First-principles data

the Bi1 O3 Sc1(001) surface (P2_1/c) (film 7.5 angstroms in thickness) was studied in r²SCAN+rVV10, where its specific surface energy equals 0.67 J m⁻².
Within rev-vdW-DF2, the (110) surface of Sr2Ag (C2/m) (12.0 Å film) (remark: doubtful: it includes the strain energy of another functional's geometry) is found to have a specific surface energy of 0.61 J m⁻².
the TlSe-type In0.5Ga0.5Se(100) surface (film 4.0 angstroms in thickness) was studied in DFT-PBEsol, where its specific surface energy equals 0.31 J m⁻².
the As1 La1 Zr1(100) surface (P4/nmm) (film 10.4 angstroms in thickness) was studied in mBEEF (remark: doubtful: it includes the strain energy of another functional's geometry), where its specific surface energy equals 1.19 J m⁻².
the Mg1 Rh2 Ta1(110) surface (P4/mmm) (film 6.4 angstroms in thickness) was studied in DFT-r2SCAN (remark: doubtful: it includes the strain energy of another functional's geometry), where its specific surface energy equals 1.91 J m⁻².
the C2 Cu1 Rb1(110) surface (P4/mmm) (film 12.6 angstroms in thickness) was studied in DFT-PBEsol, where its specific surface energy equals 0.15 J m⁻².
the B1 Ru1(010) surface (Immm) (film 9.8 angstroms in thickness) was studied in DFT-PBEsol, where its specific surface energy equals 3.37 J m⁻².
Within r²SCAN+SOC, the Nb2 Si1(100) surface (I4/mcm) (film 12.3 angstroms in thickness) is found to have a specific surface energy of 3.10 J m⁻².
The (11-20) surface of PdPt2Sb2 (R-3m) (8.0 Å film) was studied in DFT-HSE06 (remark: doubtful: it includes the strain energy of another functional's geometry), where its specific surface energy equals 1.16 J m⁻².
Within r²SCAN+SOC, the Ir2 Si2 Sr1(100) surface (I4/mmm) (film 16.4 angstroms in thickness) is found to have a specific surface energy of 1.71 J m⁻².
the In1 Sc2 Zr1(100) surface (I-4m2) (film 8.7 angstroms in thickness) was studied in DFT-r2SCAN, where its specific surface energy equals 1.37 J m⁻².
Within DFT (LDA), the (100) surface of Zr2ZnIn (I4/mmm) (8.7 Å film) (remark: doubtful: it includes the strain energy of another functional's geometry) is found to have a specific surface energy of 1.68 J m⁻².
Within DFT-PBEsol, the (001) surface of NaSO2 (P2/c) (14.4 Å film) is found to have a specific surface energy of 0.47 J m⁻².
Within DFT-PBEsol, the Cu5 Mg1 Sc6(010) surface (Cmmm) (film 6.9 angstroms in thickness) is found to have a specific surface energy of 1.40 J m⁻².
Within vdW-DF-C09, the Cr4 W1(110) surface (I4/m) (film 13.7 angstroms in thickness) (remark: doubtful: it includes the strain energy of another functional's geometry) is found to have a specific surface energy of 4.10 J m⁻².
Within DFT-HSE06, the Ru2 Sn1 U2(100) surface (P4/mbm) (film 3.7 angstroms in thickness) (remark: doubtful: it includes the strain energy of another functional's geometry) is found to have a specific surface energy of 1.69 J m⁻².
Within DFT-HSE06, the Am1 I2(001) surface (P2_1/c) (film 15.2 angstroms in thickness) (remark: doubtful: it includes the strain energy of another functional's geometry) is found to have a specific surface energy of 0.26 J m⁻².
the Cu1 La3 Pt1(010) surface (C2/m) (film 8.1 angstroms in thickness) was studied in PET-MAD-S 1.6 (machine-learned potential), where its specific surface energy equals 1.06 J m⁻².
Within DFT-PBEsol, the Au1 Fe2 Pd8(100) surface (C2/m) (film 13.2 angstroms in thickness) is found to have a specific surface energy of 2.14 J m⁻².
the Ag2 Se2 Sn1 Te1(010) surface (Cmc2_1) (film 3.8 angstroms in thickness) was studied in r²SCAN+SOC (remark: doubtful: it includes the strain energy of another functional's geometry), where its specific surface energy equals 0.24 J m⁻².
Within DFT-PBEsol, the Fe1 Ge1 Mn1(010) surface (Pmmn) (film 5.7 angstroms in thickness) is found to have a specific surface energy of 2.17 J m⁻².
the Cu2 Ge1 Hg1 S2 Te2(110) surface (Fmm2) (film 11.6 angstroms in thickness) was studied in MACE-MPA-0 (machine-learned potential), where its specific surface energy equals 0.28 J m⁻².
Within HISS, the ordered Ta0.1Nb0.9(101) surface (P4/mmm) (film 6.4 angstroms in thickness) (remark: doubtful: it includes the strain energy of another functional's geometry) is found to have a specific surface energy of 2.69 J m⁻².
Within optB88-vdW, the Rh2 Sc1 Si1(100) surface (I4/mmm) (film 8.2 angstroms in thickness) (remark: doubtful: it includes the strain energy of another functional's geometry) is found to have a specific surface energy of 1.67 J m⁻².